DFT results

Within r2SCAN, Ga2AlCrS6 (C2/c) (at 300 K) is found to have a lattice thermal conductivity (a) of 5.3 W/(m K), a lattice thermal conductivity (b) of 5.7 W/(m K) and a lattice thermal conductivity (c) of 8.0 W/(m K).
LiCo2O4 (#10) (temp. 300 K) was studied in r2SCAN+U, where its lattice thermal conductivity (a) equals 22 W/(m K), its lattice thermal conductivity (b) equals 27 W/(m K) and its lattice thermal conductivity (c) equals 4.4 W/(m K).
YbI2 (P-3m1) (at 300 K) was studied in r2SCAN+rVV10, where its lattice thermal conductivity equals 1.9 W/(m K), its isotopically pure lattice thermal conductivity equals 1.9 W/(m K), its lattice thermal conductivity in 100 nm grains equals 1.4 W/(m K), its lattice thermal diffusivity equals 1.8 mm²/s, its isochoric heat capacity equals 1.05 MJ/(m³ K) and its heat capacity weighted anharmonic linewidth percent of frequency equals 2.1.
BiCr3(BO3)4 (#155) (temp. 600 K) was studied in r2SCAN+U, where its lattice thermal conductivity (a) equals 4.5 W/(m K), its lattice thermal conductivity (b) equals 4.5 W/(m K) and its lattice thermal conductivity (c) equals 4.6 W/(m K).
CuZnCoF6 (#15) (temp. 300 K) was studied in r2SCAN+U, where its lattice thermal conductivity equals 3.3 W/(m K), its isotopically pure lattice thermal conductivity equals 3.3 W/(m K), its lattice thermal conductivity in 100 nm grains equals 2.8 W/(m K), its lattice thermal diffusivity equals 1.1 mm²/s, its isochoric heat capacity equals 3.13 MJ/(m³ K) and its heat capacity weighted anharmonic linewidth percent of frequency equals 3.6.
Within r2SCAN, chalcopyrite CdSiP2 (temp. 600 K) is found to have a lattice thermal conductivity (a) of 5.6 W/(m K), a lattice thermal conductivity (b) of 5.6 W/(m K) and a lattice thermal conductivity (c) of 5.3 W/(m K).
La3AuGeSe7 (#173) (temp. 600 K) was studied in r2SCAN+rVV10, where its lattice thermal conductivity (a) equals 0.73 W/(m K), its lattice thermal conductivity (b) equals 0.73 W/(m K) and its lattice thermal conductivity (c) equals 1.0 W/(m K).
Within r2SCAN, Ca6HfO8 (#225) (temp. 300 K) is found to have a lattice thermal conductivity of 7.6 W/(m K), an isotopically pure lattice thermal conductivity of 7.6 W/(m K), a lattice thermal conductivity in 100 nm grains of 4.5 W/(m K), a lattice thermal diffusivity of 3.2 mm²/s, an isochoric heat capacity of 2.36 MJ/(m³ K) and a heat capacity weighted anharmonic linewidth percent of frequency of 1.8.